Crystal, Symmetry, Case, Functional, Remark, Result
Y-Nb-Pt-Sn compound YNbPt2Sn2, Pmn21, -, r2SCAN + spin-orbit coupling, "The undoped crystal's own electrons and holes change the coefficient by 10 μV/K or more up to 10¹⁸ per cm³ at 600 K and up to 10¹⁹ at 900 K, and the second set's often at heavier doping and lower temperature too. Those values, of which some even have their sign reversed, hang on the gap, and on giving electrons and holes the same relaxation time. HSE06 gives these bands a gap of 0.93 eV", intrinsic c-axis conductivity normalised by the relaxation time τ at 300 K 1.4e-05 ×10¹⁸ per Ω m s; intrinsic c-axis conductivity normalised by the relaxation time τ at 600 K 0.019 ×10¹⁸ per Ω m s; intrinsic c-axis conductivity normalised by the relaxation time τ at 900 K 0.25 ×10¹⁸ per Ω m s
Gd3NiAlS7 (gadolinium nickel aluminum sulfide), P63, -, r²SCAN, -, ω_max 494 1/cm; highest zone-centre LO frequency 493 1/cm; average phonon wavenumber 207 1/cm; Debye characteristic temperature from the first moment of the phonon spectrum 397 K; width of the largest phonon bandgap 71 1/cm; zero-point vibrational energy 38.5 meV/atom
AgTaF6 (silver tantalum fluoride), P42/mcm, -, r²SCAN, has imaginary modes, min. phonon freq. (imag. as negative) -41 1/cm; ω_max 692 1/cm
CaMgZnF6 (calcium magnesium zinc fluoride), P-31c, at 300 K, r²SCAN, -, a-axis κph within one 100 nm crystallite 4.4 W/mK; lattice thermal conductivity along the b axis within a single 100 nm grain 4.4 W/mK; lattice thermal conductivity along the c axis within a single 100 nm grain 3.3 W/mK